Simulation summary

DFT-PBEsol gives Hf4SiGe3O16 in P-43m (remark: doubtful: it includes the strain energy of another functional's geometry) a ΔH_mix relative to HfSiO4 (F-43m) and HfGeO4 (F-43m) of 1.721 meV atom⁻¹.